First-principles data

* IrBr$_{3}$ (P$\bar{3}$1m): r2SCAN+rVV10 shifted to the HSE06 gap refractive index at long wavelengths 2.33, electronic permittivity 5.45, refractive index at 589 nm 2.48, birefringence at long wavelengths 0.200, birefringence at 589 nm 0.255, Abbe number 10
* MnFeF4 (Pnc2): r2SCAN+U shifted to the HSE06 gap refractive index at long wavelengths 1.53, electronic permittivity 2.34, refractive index at 589 nm 1.54, birefringence at long wavelengths 0.014, birefringence at 589 nm 0.014, Abbe number 58